Computed values

Mg3ZnSe4 in Pmn21 / HSE06 hybrid DFT / volume: 26 Å^3/atom
MnFe$_{14}$Al in Cmmm, no. 65, neutral V$_{Fe}$ center, Fe-rich conditions / r2SCAN meta-GGA / defect formation energy: 1.5 eV